{"compound": "CaMnF6", "space_group": "R-3, no. 148", "method": "HSE06", "remark": "doubtful: two programs disagree under PBEsol", "minimum optical phonon frequency ω_min at the Γ point (imaginary modes negative) [cm⁻¹]": 56.43}